formula  space group  system  theory  remark  top zone-centre optical mode [1/cm]  lab value
Ni5Ge2Si3  C2/m  -  MACE-MPA-0 (machine-learned potential)  without LO-TO splitting  378  -
intermetallic Ni2AgIn  P-6m2  -  MACE-MPA-0 (machine-learned potential)  without LO-TO splitting  246  -
niobium(V) oxide (Nb2O5)  C2/m  -  SevenNet-l3i5 (machine-learned potential)  without LO-TO splitting  927  Nb2O5 (H, P2/m): highest zone-centre phonon 995 cm⁻¹ (298 K)
CuZn2GaS4  I-42m  -1% uniaxial strain along [001]  GGA-PBEsol  without LO-TO splitting  352  -